DFT results

1. Al4BeB7 in No. 187, spin-orbit: if heavy: r2SCAN with the coupling to phonons r2SCAN electronic specific heat coefficient γ, including any spin-orbit correction 4.54 mJ/(mol K²)